{"compound": "Zn2Mn2KAs3", "space_group": "R-3m, no. 166", "method": "r2SCAN", "mass per unit volume [g cm⁻³]": 4.79, "decomposition energy ΔEd (compound minus competing phases) [meV per atom]": -16, "cohesive energy Ec [eV/atom]": 2.85}